Calculated properties

[PBE] hcp nickel: net magnetization = 0.61 μ_B/atom; vs measured: Ni (fcc, Fm-3m): saturation moment per atom = 0.6 μB
[EAM (force field)] TaW (I41/amd, No. 141): mean atomic volume = 16.8 Å³/atom
[optB88-vdW] cadmium gallium sulfide (Fd-3m, No. 227): bulk elastic modulus = 73 GPa
[MACE-MPA-0 (machine-learned potential)] Na2TaNbO6 (R3): C44 = 47.30 GPa, Hill-averaged Poisson ratio = 0.278, polycrystalline longitudinal sound velocity = 5.802 km s⁻¹, transverse sound velocity vt of the polycrystalline aggregate = 3.216 km s⁻¹, Debye temperature from elastic constants = 460.8 K